Computed values

According to transition-state theory on HSE06-D3(BJ)//r2SCAN+rVV10 (no better than guessing on published processes), the initial uptake of SiCl4 with no inhibitor on bare Si0.5Ge0.5(100), with buckled dimers (p(2×2)) versus amorphous SiO2 with 4.1 OH per nm² (precursor at 10 Pa) (remark: r2SCAN+rVV10 missed its lab check on sticking probabilities; first steps on ideal surfaces, not a film's selectivity; one patch of a glass that a learned potential made; the reference surface relaxed to a lower form; the slab has a lower form; this approach missed its lab check on selectivity; uptake on bare SiGe is rough) has a log10 of the uptake rate on bare SiGe over that on SiO2 (400 °C) of 6.4 and a log10 of the uptake rate on bare SiGe over that on SiO2 (500 °C) of 5.5.